the third transition state in the aqueous cleavage of the Si-H bond of SiF3-H by HF2⁻ with NH4⁺, 3 further explicit waters, etchant at 1 mol/L, its parts already together, associative path; at this point: Si-O breaks and H transfer by ωB97M-V/SMD//B3LYP-D4 -> WBI(Si–H_leaving) 0.82, intrinsic atomic orbital (IAO) charge on the Si center 1.79 e, IAO-derived partial atomic charge on the H being displaced -0.26 e
the third transition state in the aqueous oxidation of the Si-H bond of Si(OH)-H on an edge of a ten-atom cage cut from silicon and capped with H, as on a (100) face (a cluster model of silicon) by H2O2 with HCl, 3 further explicit waters, etchant at 1 mol/L, its parts already together, multistep oxidation; at this point: H-O forms, Si-H breaks, O-O breaks and 2 H transfers by ωB97M-V/SMD//B3LYP-D4 -> WBI(Si–H_leaving) 0.67, intrinsic atomic orbital (IAO) charge on the Si center 0.80 e, IAO-derived partial atomic charge on the H being displaced -0.17 e
first transition state in the aqueous cleavage of the Si-H bond of Si(OH)-H on an edge of a ten-atom cage cut from silicon and capped with H, as on a (100) face (a cluster model of silicon) by F⁻ with NH4⁺, 3 further explicit waters, etchant at 1 mol/L, its parts already together, associative path; at this point: Si-F forms by ωB97M-V/SMD//B3LYP-D4 (remark: the vibrations don't confirm a saddle) -> WBI(Si–H_leaving) 0.93, intrinsic atomic orbital (IAO) charge on the Si center 0.72 e, IAO-derived partial atomic charge on the H being displaced -0.13 e, WBI(Si–F, forming) 0.13
the first transition state in the aqueous cleavage of the Si-H bond of Si(SiH3)3-H (a cluster model of silicon) by HF2⁻, 6 further explicit waters, etchant at 1 mol/L, associative path; at this point: Si-F forms by ωB97M-V/SMD//B3LYP-D4 -> WBI(Si–H_leaving) 0.93, intrinsic atomic orbital (IAO) charge on the Si center 0.24 e, IAO-derived partial atomic charge on the H being displaced -0.13 e, WBI(Si–F, forming) 0.17
transition state in the aqueous cleavage of the Si-H bond of SiH2(SiH3)-H (a cluster model of silicon) by water (helped by H3PO4), 3 further explicit waters, etchant at 1 mol/L, direct path with no adduct; at this point: Si-O forms, Si-H breaks and 3 H transfers by ωB97M-V/SMD//B3LYP-D4 -> WBI(Si–H_leaving) 0.39, intrinsic atomic orbital (IAO) charge on the Si center 0.63 e, IAO-derived partial atomic charge on the H being displaced -0.21 e, WBI(Si–O, forming) 0.37
second transition state in the aqueous oxidation of the Si-H bond of SiH(SiH3)2-H (a cluster model of silicon) by H2O2, 4 further explicit waters, etchant at 1 mol/L, multistep oxidation; at this point: H-O forms, Si-H breaks and O-O breaks by ωB97M-V/SMD//B3LYP-D4 -> WBI(Si–H_leaving) 0.69, intrinsic atomic orbital (IAO) charge on the Si center 0.49 e, IAO-derived partial atomic charge on the H being displaced -0.13 e
first transition state in the aqueous oxidation of the Si-H bond of Si(GeH3)3-H (a cluster model of SiGe) by H2O2 with F⁻, 3 further explicit waters, etchant at 1 mol/L, its parts already together, multistep oxidation; at this point: Si-F forms by ωB97M-V/SMD//B3LYP-D4 -> WBI(Si–H_leaving) 0.93, intrinsic atomic orbital (IAO) charge on the Si center 0.34 e, IAO-derived partial atomic charge on the H being displaced -0.13 e, WBI(Si–F, forming) 0.17
intermediate in the aqueous oxidation of the Si-H bond of Si(OSiH3)(SiH3)2-H (a cluster model of silicon's native oxide) by H2O2 with HF, 3 further explicit waters, etchant at 1 mol/L, its parts already together, multistep oxidation; at this point: adduct by ωB97M-V/SMD//B3LYP-D4 -> WBI(Si–H_leaving) 0.91, intrinsic atomic orbital (IAO) charge on the Si center 0.67 e, IAO-derived partial atomic charge on the H being displaced -0.15 e
first transition state in the aqueous oxidation of the Si-H bond of Si(SiH3)2F-H (a cluster model of silicon) by peracetic acid with HF, 3 further explicit waters, etchant at 1 mol/L, its parts already together, multistep oxidation; at this point: Si-O forms and H transfer by ωB97M-V/SMD//B3LYP-D4 -> WBI(Si–H_leaving) 0.90, intrinsic atomic orbital (IAO) charge on the Si center 0.73 e, IAO-derived partial atomic charge on the H being displaced -0.16 e, WBI(Si–O, forming) 0.25
transition state in the aqueous cleavage of the Si-H bond of Si(SiH3)3-H (a cluster model of silicon) by water, 1 further explicit water, in pure water, direct path with no adduct; at this point: Si-O forms, Si-H breaks and 2 H transfers by ωB97M-V/SMD//B3LYP-D4 -> WBI(Si–H_leaving) 0.45, intrinsic atomic orbital (IAO) charge on the Si center 0.46 e, IAO-derived partial atomic charge on the H being displaced -0.31 e, WBI(Si–O, forming) 0.59
second transition state in the aqueous oxidation of the Si-H bond of SiH3-H by H2O2 with NH3, 3 further explicit waters, etchant at 1 mol/L, its parts already together, multistep oxidation; at this point: H-O forms, Si-H breaks, O-O breaks and H transfer by ωB97M-V/SMD//B3LYP-D4 -> WBI(Si–H_leaving) 0.56, intrinsic atomic orbital (IAO) charge on the Si center 0.77 e, IAO-derived partial atomic charge on the H being displaced -0.20 e
third transition state in the aqueous cleavage of the Si-H bond of SiF3-H by water (helped by NH3), 3 further explicit waters, etchant at 1 mol/L, associative path; at this point: Si-H breaks and 3 H transfers by ωB97M-V/SMD//B3LYP-D4 -> WBI(Si–H_leaving) 0.43, intrinsic atomic orbital (IAO) charge on the Si center 1.83 e, IAO-derived partial atomic charge on the H being displaced -0.28 e